Calculated properties

| Compound | Symmetry | Case | Theory | Surface energy σ [J m-2] |
|---|---|---|---|---|
| B2 AlOs | - | (100)-oriented surface | DFT (r2SCAN) | 2.92 |
| orthorhombic Ca2O7SrTi2 | No. 36 | (100)-oriented surface | DFT (r2SCAN) | 0.96 |